crystal & symmetry & case & theory & remark & result \\
\hline
SbAuNiSn & P3m1 & - & r²SCAN & - & ρph(300 K) in the ab plane 10.86 μΩ-cm; phonon-induced electrical resistivity in the c direction at 300 K 20.83 μΩ-cm; electron-phonon coupling constant λ 0.368; electron mean free path λ (300 K) 9.948 nm \\
LiRuF6 & No. 149 & +2.4% isotropic strain within the (0001) plane & GGA-PBEsol & - & calculated band gap 1.01 eV \\
Co2HfGa & No. 123 & - & BLYP & - & near-Fermi-level density of states (DOS, window half-width ≈ 0.2 eV) 0.732 states/eV per atom; average vF 2.774 10⁵ m/s \\
SrAu2GaSn & No. 44 & - & HSE06 & - & lowest zone-center optical phonon frequency (negative if imaginary) 41.85 cm⁻¹ \\
Pt2AsTe & P-6m2 & - & HISS & - & near-Fermi-level density of states (DOS, window half-width ≈ 0.2 eV) 0.461 states/eV per atom; average vF 6.749 10⁵ m/s \\
InGa4P3Sb2 & No. 160 & +3% isotropic strain within the (0001) plane & r²SCAN & without LO-TO splitting & ω_max(Γ) 352 cm⁻¹ \\
Ga2PN & Cm & - & GGA-PBEsol & - & bulk elastic modulus 115 GPa \\
ZrNiAgAl & P-3m1 & - & GGA-PBEsol & without LO-TO splitting & ω_max(Γ) 326 cm⁻¹ \\
cadmium carbodiimide & No. 166 & - & HSE06 & - & calculated band gap 3.65 eV \\
Zn4SSe3 & Cm & -1.5% biaxial strain in the (001) plane & r²SCAN & - & lattice parameter a 12.93 Å; b lattice parameter 3.898 Å; lattice parameter c 6.935 Å; crystallographic density Dx 5.106 g/cc; average nearest-neighbor distance ⟨dNN⟩ 2.381 Å; shortest center-to-vertex distance in the S coordination polyhedron 2.323 Å \\
magnesium wolframate & No. 88 & - & GGA-PBEsol & doubtful & hole effective mass (harmonic mean over directions) 1.802 m0 \\
ZrNb2N & No. 129 & - & r²SCAN & - & lattice parameter a 3.313 Å; lattice parameter c 11.21 Å; crystallographic density Dx 7.857 g/cc; average nearest-neighbor distance ⟨dNN⟩ 2.321 Å \\